First-principles data

Formula  Space group  System  Functional  Remark  Result
WCl6(ads) on bare monoclinic-phase HfO2(-111)  -  non-dissociative adsorption, θ = 0.76 nm⁻²  rev-vdW-DF2//r²SCAN+rVV10  not checked against measurements; at best metastable, as a reacted form is lower in r2SCAN+rVV10; a bond of the surface opens  binding energy to the surface (negative if bound) -1.24 eV
densified vitreous SiO2  -  reaction Si-O + NH3 → Si-NH2 + H-O of one molecule with one Si-O bond, at a single Si–O bond (length 1.63 Å) picked for a low-lying product, the Si attacked having 4 O bonded and the O leaving having 2 Si, angled 138° to the bond, molecule beside it, pre-reaction  r²SCAN+rVV10  the glass is a bond-switching model; other bonds change too  Bader atomic charge Q of the attacked silicon centre 3.25 e; Bader charge of the leaving oxygen -1.62 e; Bader charge on the N atom of the molecule -1.38 e; Bader charge q(H) of the transferred atom 0.47 e
pristine Pd(111)  -  ordered monolayer of the amine C10H6F17N (R-NH2 → RNH2*, R = 1H,1H,2H,2H-perfluorodecyl), 1-molecule cell, 3.05 molecules/nm²  rev-vdW-DF2  this kind of calculation missed its lab check; r2SCAN+rVV10's magnetism here may be an artefact  coating thickness t (highest atom of the surface before coating to highest atom of the monolayer, H ignored) 12.1 Å
monoclinic zirconia  P21/c, monoclinic  C_O, threefold-coordinated O site, -2 charge state, free-carrier scattering neglected, defect concentration 1×10²⁰ cm⁻³  HSE06 (partly with r²SCAN force constants) + T-matrix and Boltzmann transport  the same calculation in r2SCAN missed its lab check on dopants that give free carriers; the defect's scattering is probably a little low; the host's anharmonic force constants fit less well than usual  mean inverse phonon lifetime at 1.5 THz from defect-induced force-constant changes alone 4.0 ns⁻¹; mean inverse phonon lifetime at 2 THz from defect-induced force-constant changes alone 18 ns⁻¹; mean inverse phonon lifetime at 3 THz from defect-induced force-constant changes alone 82 ns⁻¹; mean inverse phonon lifetime at 4 THz from defect-induced force-constant changes alone 88 ns⁻¹; mean inverse phonon lifetime at 6 THz from defect-induced force-constant changes alone 66 ns⁻¹; mean inverse phonon lifetime at 8 THz from defect-induced force-constant changes alone 85 ns⁻¹
the reaction Rh(acac)(cod)* → Rh(CH3C(O)CHC(CH2)O)(cod)* + H* on Rh(111) precovered with 7.6 O per nm²  -  1.57 nm² cell, acac: acetylacetonate, cod: 1,5-cyclooctadiene  harmonic transition-state theory on RPBE//rev-vdW-DF2  the layer rearranges into a higher form than its reference, and a lower one may exist; the layer has a lower arrangement that the search missed; the search may have missed a lower arrangement of the layer; may be too fast, as any rise to the separated fragments isn't counted; the reactant is unbound in this method, so this means little  log10 of the forward rate constant in s⁻¹ at 200 °C -4.6; log10 of the forward rate constant in s⁻¹ at 300 °C -1.8; log10 of the forward rate constant in s⁻¹ at 400 °C 0.2
a-InZnO (In:Zn = 1:5)  -  O atom (bonded to 2 In and 3 Zn; 3.53 Å from the defect) at interstitial H (charge +1; as a hydroxyl; nearest metals Zn at 2.3 Å, Zn at 2.4 Å, Zn at 2.5 Å, Zn at 2.6 Å and Zn at 3.1 Å)  DFT-r2SCAN  such values missed their lab check; a learned potential made the glass; the sign means little, as η is near 1  C_Q (e²qQ/h) of ¹⁷O 1.16 MHz; electric-field-gradient (EFG) asymmetry η 0.92
aqueous [MoO(C5H7O2)(OH)2(H2O)]  -  octahedral, doublet, ligand bound by 2 carbonyl O; ligand, in any protonation state: acetylacetonate  B3LYP-D4/C-PCM with 12 explicit outer waters  -  mean bond length from Mo to the ligand's carbonyl O 2.066 Å; average Mo–O(oxo) bond length 1.697 Å; d_avg(Mo–OH) 1.954 Å; average molybdenum–water bond length 2.345 Å; count of donated hydrogen bonds to outer-sphere water 2; number of HOH···solute hydrogen bonds from the outer waters 4
amorphous Ga-Zn oxide (Ga:Zn = 5:1)  -  Ga atom (with a share of the trapped electrons; neighbours O at 1.84, 1.91 and 1.95 Å; nearest metal Ga at 2.39 Å; 2.47 Å from the defect) at interstitial H (charge -1; as a hydroxyl; nearest metals Ga at 2.3 Å, Ga at 2.5 Å, Ga at 2.6 Å, Zn at 2.7 Å and Ga at 2.9 Å)  LAK on r²SCAN geometries  such values missed their lab check; a learned potential made the glass; metals trap two of the electrons  ⁷¹Ga quadrupolar coupling constant C_Q -32.9 MHz; electric-field-gradient (EFG) asymmetry η 0.68
cubic yttrium oxide  Ia-3, cubic  Fe_Y, yttrium site having 6 oxygen neighbours, mean distance 2.28 Å, excess of spin-up over spin-down worth 4 μB at charge +1 and 5 μB at charge 0  DFT-r2SCAN  from an extrapolated curve; such barriers missed their lab check, and real ones can be far lower  Marcus barrier for electron capture in charge state +1 1.53 eV
(0001) surface of fluorinated α-Al2O3, 10.2 F atoms/nm²  -  ligand transfer F* + GaCl3 → Cl* + GaFCl2, which hands Cl to a top Al atom (originally bonded to 2 O and 2 F), in-plane supercell area: 1.37 nm2  r²SCAN+rVV10  not checked against measurements; the starting site has a lower form  energy of the most strongly bound state found relative to the separated reactants -1.28 eV; E(separated products) − E(most strongly bound state found) 1.83 eV
initially bare Si0.5Ge0.5(100)-p(2×2) with buckled dimers after adsorption of 6.5 O per nm²  -  in-plane supercell area: 1.23 nm2  r²SCAN+rVV10  a rebuilt layer, which a real surface needn't reach; one random arrangement of the alloy  pre-modification mean Bader charge, lifted surface Si bonded to 4 added O 0.10 e; mean Bader charge on the modified surface, lifted Si bonded to 4 added O 3.34 e
In-Ga-Zn oxide (amorphous, 1:2:1 metal atomic ratio)  -  Zn atom (bonded to 4 O; 3.90 Å from the defect) at interstitial H (charge -1; as a hydroxyl; nearest metals In at 2.5 Å, Zn at 2.6 Å, In at 2.7 Å, In at 2.7 Å and Zn at 2.8 Å)  HSE06 on r²SCAN geometries  such values missed their lab check; a learned potential made the glass; it may ionize in a larger cell; metals trap two of the electrons, and in HSE06 such forms are almost never as stable as charge +1; includes a lasting rearrangement of the glass  ⁶⁷Zn quadrupole coupling constant (C_Q) 21.2 MHz
MoOF4(ads) → MoOF3(ads) + F(ads) on Mo(110) at a F precoverage of 10.7 nm⁻²  -  periodic surface cell of 1.12 square nanometres  harmonic transition-state theory on rev-vdW-DF2  this method missed its lab check on clean surfaces' barriers; the layer rearranges into a higher form than its reference, and a lower one may exist; an adsorbed state may be short-lived; the layer has a lower arrangement that the search missed; may be too fast, as any rise to the separated fragments isn't counted  log10 of the forward rate constant in s⁻¹ at 200 °C 11.1; log10 of the forward rate constant in s⁻¹ at 300 °C 11.4; log10 of the forward rate constant in s⁻¹ at 400 °C 11.6
a-InGaO (In:Ga = 1:2)  -  O atom (bonded to 1 In and 2 Ga; 3.38 Å from the defect) at an O vacancy (charge 0; the missing O was bonded to 1 In and 2 Ga; nearest metals In at 1.6 Å, Ga at 1.7 Å, Ga at 2.4 Å, Ga at 3.2 Å and Ga at 3.7 Å)  DFT-r2SCAN  not checked against measurements; a learned potential made the glass; with the core hole its sign may differ  initial-state oxygen 1s core-electron binding energy minus its mean value in the film without defects 0.07 eV; initial-state O 1s core-level shift (CLS) from the same atom's binding energy in the pristine structure 0.39 eV
Co substituting for Ni at the Σ9 (221)[1-10] symmetric tilt grain boundary in CsCl-type NiAl  -  substituting for Ni 1.3 Å from the boundary plane, one solute atom per 0.74 nm²  DFT-r2SCAN  not checked against measurements  segregation energy relative to a substitutional site in bulk NiAl (negative = favorable segregation) 0.41 eV
TiN/AlN/TiN stack in short circuit ((0001)-oriented wurtzite film, Ti-terminated (111) electrodes)  -  8 cation planes thick, rock-salt TiN strained to fit the film, abrupt single-domain model, with 1/3 N removed for each outermost cation at its top interface, polarized toward the top interface  TASK on r²SCAN+rVV10 geometries  the same calculation in HSE06 missed its lab check; sensitive to spin  EC − EF at the interface that the polarisation points away from 2.73 eV; electron Schottky barrier height with polarization pointing toward the interface 2.63 eV; EF − EV at the interface that the polarisation points away from 3.28 eV; hole Schottky barrier height with polarization pointing toward the interface 3.38 eV
gas-phase oxidative addition WCp2 + N2H4 → W(NH2)2Cp2  -  -  ωB97M-V//ωB97X-D3(BJ)  this method missed its lab check on transition metals' reaction enthalpies; strong spin-orbit coupling is left out  enthalpy change from reactants to products at 298 K -240.2 kJ/mol; Gibbs free energy of reaction at 100 °C and 1 bar -171.5 kJ/mol; Gibbs free energy of reaction at 200 °C and 1 bar -154.0 kJ/mol; Gibbs free energy of reaction at 300 °C and 1 bar -137.0 kJ/mol; Gibbs free energy of reaction at 400 °C and 1 bar -120.4 kJ/mol
In-Ga-Zn oxide (amorphous, 2:3:1 metal atomic ratio)  -  O atom (neighbours Ga at 1.86 Å (which has 4 O), Ga at 1.93 Å (5 O), In at 2.24 Å (6 O); 2.55 Å from the defect) at interstitial H (charge -1; as H on metal; nearest metals Ga at 1.7 Å, Zn at 1.7 Å, Ga at 2.5 Å, In at 3.5 Å and In at 3.6 Å)  r²SCAN ΔSCF  not checked against measurements; a learned potential made the glass; usually not the lowest form at this charge; includes a lasting rearrangement of the glass; without the cell's charged background, about 0.2 eV higher per unit of positive charge  O 1s XPS binding energy shift vs. the mean over O atoms in the defect-free film -0.24 eV
Ge dangling bond with mixed back-bonding (two Si, one Ge) near SiO2-covered relaxed Si0.5Ge0.5(001)  -  0.5 Å into the Si0.5Ge0.5 from interface 2, total charge 0, reaction: Ge-H + H2O → Ge-OH + H2  HISS + transition-state theory with a kT/h prefactor  one path at one site in one model; the products have a lower arrangement; not checked against measurements  log10 of the ZPE-corrected reverse rate constant in s⁻¹ at 125 °C -2.3; log10 of the ZPE-corrected reverse rate constant in s⁻¹ at 400 °C 4.1
Al (aluminum)  Fm-3m, cubic  kink in a close-packed, triangular-microfaceted step of type B bounding the (111) terrace, from the unreconstructed (13 15 7) vicinal surface, kink spacing 9.9 Å, terrace width 8.2 Å  LDA on rescaled PBEsol geometries  the same calculation in r2SCAN+rVV10 missed its lab check; not converged with the slab's thickness or the k-mesh  kink energy 81 meV; inverse linear density of thermal kinks estimated at 25 °C with no kink–kink interaction 3.7 nm; inverse linear density of thermal kinks estimated at 200 °C with no kink–kink interaction 1.3 nm; inverse linear density of thermal kinks estimated at 400 °C with no kink–kink interaction 0.86 nm
anti-aligned MgBr2-on-GaSe bilayer in the AbbA CbA registry  -  sites labeled bottom to top, uppercase for anions and lowercase for cations, strained to the same lattice parameter  optB86b-vdW  not checked against measurements; sensitive to the choice of valence shells  sliding energy relative to the AbbA BaC registry -1.91 meV per unit cell; spacing of the atomic planes bounding the van der Waals gap 3.252 Å
the gas-phase dissociative ionization e⁻ + SbCl2(OiPr) → SbCl2⁺ + OiPr + 2 e⁻  -  -  ωB97M-V//ωB97X-D3(BJ)  not checked against measurements  thermochemical threshold Eth(0 K) 11.50 eV
InGaZnO4  P2/m  W on Ga's site, Ga and Zn ordered in rows, charge +1, spin 1, about Cs symmetry, nucleus: Zn with 4 O at 1.95 to 2.03 Å, 3.24 Å from the atom with the most spin, mean of 2 alike  PBEsol on HSE06 geometries  the isotropic part lacks core polarization  ⁶⁷Zn Fermi contact parameter a 9.56 MHz; axial component (A∥ − A_iso)/2 of the ⁶⁷Zn hyperfine tensor 0.12 MHz
gaseous ReO2  -  name: rhenium dioxide  binary-encounter-Bethe (BEB) theory on G0W0 levels//ωB97X-D3(BJ)  not checked against measurements  total electron-impact ionization cross section at 70 eV 8.05 Å²; total electron-impact ionization cross section at 100 eV 8.09 Å²; total electron-impact ionization cross section at 200 eV 6.81 Å²; total electron-impact ionization cross section at 500 eV 4.20 Å²; total electron-impact ionization cross section at 1000 eV 2.60 Å²
HfSiO4  I41/amd  F on O's site, net spin 0 μB at charge +1 and 1 μB at charge 0  DFT-HSE06  one charge is never the lowest (negative U); one vibration describes it poorly; such values missed their lab check  Huang–Rhys factor for lattice relaxation after the charge-state change 0 → +1, evaluated in charge state +1 52; effective phonon energy at charge +1, +1/0 configuration coordinate 61 meV; effective phonon energy at charge 0, +1/0 configuration coordinate 41 meV; PL band width W(0 K) for hole capture by the 0 state 0.64 eV
Mn-doped 4H-SiC (P6₃mc, 1.56% of Si sites substituted, 7.6×10²⁰ cm⁻³)  -  periodic neutral impurity centers of 3m symmetry, pseudo-cubic site with a first shell of 4 C, pristine r2SCAN lattice vectors, non-SOC calculation  DFT-r2SCAN  not checked against measurements; another form is close in energy, and other methods may prefer it  total magnetization per dopant atom 3 μB; on-site magnetic moment of manganese 2.97 μB; magnetic moment on the neighbours of Mn -0.23 μB
FeAl (iron monoaluminide)  Pm-3m, cubic  tensile axis ∥ [110], all other σij = 0  DFT-r2SCAN  a lower, probably false magnetic state was set aside; run without spin, though a magnetic state lies lower at the highest stress; past the first instability in r2SCAN  ε_trans along [001] at ε_axial = +22.5% -5.3 %; ε_trans along [001] at ε_axial = +25% -5.5 %; ε_trans along [001] at ε_axial = +27.5% -5.7 %; ε_trans along [001] at ε_axial = +30% -5.9 %; ε_trans along [001] at ε_axial = +32.5% -6.3 %
α-quartz germanium dioxide  P3121, trigonal  Mg_Ge, charge +1, spin 3/2, about C2 symmetry, nucleus: Ge with 4 O at 1.73 to 1.75 Å, 4.03 Å from the atom with the most spin, mean of 2 alike  PBEsol on HSE06 geometries  a lower, rearranged state exists; the ground state is unsure  ⁷³Ge quadrupolar coupling constant 10.7 MHz; N↑ − N↓ in the atom's Voronoi cell -0.004 electrons
HfZrO4 (HZO)  Pc, monoclinic  N_i, N↑ − N↓ equivalent to 1 μB at q = 0 and 0 μB at q = -1  DFT-HSE06  one vibration describes it poorly; the host also self-traps holes; such barriers missed their lab check, and real ones can be far lower  classical hole-capture energy barrier from the crossing of the configuration-coordinate curves, initial charge -1 0.26 eV; hole capture barrier from Marcus theory (initial charge state -1) 0.13 eV
Si vacancy near the interface of a HfO2/SiO2 stack on Si(110)  -  4.4 Å into the Si from interface 4, the lower (110) face of Si against SiO2, at a site bonded to 4 Si  TASK  one site in one model; shallow levels aren't counted; a nearby site is lower; a lower state of another sort isn't counted; a broken-symmetry spin state  equilibrium trap charge state with EF at Ev of Si 0.00 e; q(EF = EC), Si -2 e
formation of H2SO4 and SiH2(OH)(SiH3) from S(O)2(OH)(OOH) and Si2H6 in aqueous solution  -  1 M undissociated species in pure water, implicit solvent only  ωB97M-V/SMD//B3LYP-D4  checked against only a few measurements  Gibbs free energy of reaction at 25 °C -428.3 kJ/mol; electronic reaction energy -434.9 kJ/mol
N diffusion along the coincidence interface of Rh(111) with N-terminated wurtzite AlN(000-1)  -  4:3 coincidence cell, rotation angle 30°, AlN strained by -0.1% and -0.1%  DFT-r2SCAN  this method missed its lab check; an idealized interface  interstitial N migration energy along [-101] 0.95 eV; interstitial N migration energy along [1-21] 0.95 eV